Within PBEsol (partly with r2SCAN force constants) + T-matrix and Boltzmann transport, a Ge-for-In substitution in hexagonal InN (defect charge +1, concentration 1e20 cm⁻³, carrier-phonon scattering not included) (remark: the same calculation in r2SCAN missed its lab check on dopants that give free carriers; the host's gap nearly or wholly closes in this functional) is found to have a mean phonon-defect scattering rate from the mass change alone (0.5 THz) of 0.0029 ns⁻¹, a mean phonon-defect scattering rate from the mass change alone (1 THz) of 0.046 ns⁻¹, a mean phonon-defect scattering rate from the mass change alone (1.5 THz) of 0.24 ns⁻¹, a mean phonon-defect scattering rate from the mass change alone (2 THz) of 0.82 ns⁻¹, a mean phonon-defect scattering rate from the mass change alone (3 THz) of 8.5 ns⁻¹ and a mean phonon-defect scattering rate from the mass change alone (4 THz) of 19 ns⁻¹. the P(O)H⁺ + O + 2e⁻ channel in electron ionization of gaseous PO$_{2}$H was studied in r2SCAN-D4//ωB97X-D3(BJ) (remark: not checked against measurements), where its thermochemical threshold energy at 0 K equals 16.10 eV. Within r2SCAN+rVV10 on rescaled rev-vdW-DF2 geometries, carbon replacing one host atom in the outermost plane of the niobium (110) surface (relaxed C position: off-site) (remark: the same calculation in rev-vdW-DF2 missed its lab check on pure metals) is found to have a substitution energy (C taken from gaseous CH4 minus 2 H2, Nb returned to solid Nb) of 1.53 eV and a segregation energy (from the like site 4.6 Å deep, negative if this site is favored) of -1.60 eV. gaseous SiH(NSi2H6) (name: (disilylamido)hydridosilicon) was studied in ωB97M-V without VV10//ωB97X-D3(BJ), where its dipole moment equals 0.51 D. gaseous GaCl(NH3) (name: amminechlorogallium) was studied in binary-encounter-Bethe (BEB) theory on Hartree-Fock orbitals with an ωB97M-V threshold (remark: not checked against measurements), where its peak total electron-impact ionization cross section equals 9.77 Å² and its electron energy at the peak of the ionization cross section equals 68 eV. the CCN* → CN* + C* step on silicon-terminated C54-TiSi$_{2}$(111) was studied in optB88-vdW//rev-vdW-DF2 (remark: not checked against measurements; the surface itself rearranges), where its reaction energy (each species adsorbed separately) equals 0.47 eV. Within binary-encounter-Bethe (BEB) theory on Hartree-Fock orbitals with an ωB97M-V threshold, gaseous PH2(SiH3) (name: (silyl)phosphine) (remark: not checked against measurements) is found to have an electron-impact ionization rate coefficient (Maxwellian electrons, kT = 2 eV) of 2.7e-16 m³/s, an electron-impact ionization rate coefficient (Maxwellian electrons, kT = 3 eV) of 2.2e-15 m³/s, an electron-impact ionization rate coefficient (Maxwellian electrons, kT = 5 eV) of 1.4e-14 m³/s and an electron-impact ionization rate coefficient (Maxwellian electrons, kT = 10 eV) of 6.9e-14 m³/s. the CH$_{3}$I adsorbate on W(110) was studied in r2SCAN+rVV10//rev-vdW-DF2 (remark: the same calculation in rev-vdW-DF2 missed its lab check), where its adsorption energy (negative if bound) equals -1.43 eV and its formation energy (against CH4(g), HI(g) and H2(g)) equals -0.69 eV. Within r2SCAN+rVV10, a stack of α-In2Se3-type Ga2Se3 (fourfold side down), α-In2Se3-type Ga2Se3 (fourfold side down) and α-In2Se3-type Ga2Se3 (fourfold side up) (bottom to top) in AbBcA BcCaB CbAaC stacking (stacking sequence read from the bottom up, capital letters denote anions) (remark: not checked against measurements) is found to have a spacing between the facing atomic planes of layers 1 and 2 (from the bottom) of 3.227 Å and a spacing between the facing atomic planes of layers 2 and 3 (from the bottom) of 3.223 Å. Within r2SCAN ΔSCF, a Zn atom (neighbours O at 1.90, 1.93, 1.98 and 2.00 Å; nearest metal In at 2.74 Å; 3.99 Å from the defect) at interstitial H (charge +1; as a hydroxyl; nearest metals In at 2.6 Å, In at 2.6 Å, In at 2.7 Å, Ga at 2.8 Å and Ga at 2.9 Å) in amorphous In-Ga-Zn oxide (In:Ga:Zn = 3:1:2) (remark: not checked against measurements; a learned potential made the glass; without the cell's charged background, about 0.2 eV higher per unit of positive charge) is found to have a core-level Zn 2p binding-energy shift (relative to its element's mean in the defect-free film) of -0.49 eV. Si on W's site in amorphous W36Si14N50 (mean over sites) was studied in RPBE on r2SCAN geometries (remark: not checked against measurements; a learned potential made the glass; some hops end in hardly any well; the glass settled further at some sites; sites were chosen for an easy hop of the host's atom), where its barrier to hop into a neighbouring W vacancy equals 0.94 eV. Within r2SCAN+rVV10, the reaction Hacac → acac* + H* (by O-H scission, opening one of the surface's Si-O bonds; Hacac = acetylacetone (enol)) on amorphous SiO$_{2}$ with 4.1 OH/nm² (1.45 nm² supercell) (remark: not checked against measurements; one patch of a glass that a learned potential made; the slab has a lower form) is found to have a reaction energy (from the separated reactants to the adsorbed products) of -0.96 eV.